DFT results

tetragonal RaGdCuO$_{5}$B (P4bm, tetragonal) by DFT (r2SCAN) → average electron effective mass 1.00 m_0
monoclinic C$_{2}$H$_{3}$BF$_{4}$LiN (P2$_{1}$/c, monoclinic) by r²SCAN+rVV10 → average electron effective mass 8.10 m_0
cubic gallium(III) fluoride (GaF$_{3}$) (Pm$\bar{3}$m, cubic) by DFT (r2SCAN) → average electron effective mass 0.42 m_0
triclinic C$_{12}$H$_{34}$Cl$_{6}$O$_{14}$Tb$_{2}$ (P$\bar{1}$, triclinic) by r²SCAN+rVV10 → average electron effective mass 4.70 m_0
cubic RuRbCs$_{2}$F$_{6}$ (Fm$\bar{3}$m, cubic) by DFT (r2SCAN) → average electron effective mass 14.00 m_0
LaCu3S3 (R-3) by DFT (r2SCAN) → average electron effective mass 0.88 m_0
tetragonal lead zirconium oxide (PbZrO$_{3}$) (I4/mcm, tetragonal) by DFT (r2SCAN) → average electron effective mass 0.34 m_0
tetragonal CrCaF$_{4}$ (I4/mcm, tetragonal) by r²SCAN+U → average electron effective mass 4.40 m_0
rhombohedral MgPoB$_{2}$O$_{6}$ (R$\bar{3}$, rhombohedral) by DFT (r2SCAN) → average electron effective mass 2.10 m_0
Cs2TaI4Br2 (C2/m) by r²SCAN+rVV10 → average electron effective mass 1.60 m_0
rhombohedral PuYLi$_{2}$O$_{6}$ (R$\bar{3}$, rhombohedral) by DFT (r2SCAN) → average electron effective mass 13.00 m_0
monoclinic HfCeCa$_{2}$P$_{4}$ (P2/m, monoclinic) by DFT (r2SCAN) → average electron effective mass 0.32 m_0
Li2ZnGeO4 (Pmn21) by DFT (r2SCAN) → average electron effective mass 0.40 m_0
trigonal ErTlGeBr$_{6}$ (P312, trigonal) by r²SCAN+rVV10 → average electron effective mass 1.20 m_0
orthorhombic Sn$_{2}$IF$_{3}$ (C222$_{1}$, orthorhombic) by DFT (r2SCAN) → average electron effective mass 0.49 m_0
triclinic BaFeS$_{2}$O$_{8}$ (P$\bar{1}$, triclinic) by r²SCAN+U → average electron effective mass 26.00 m_0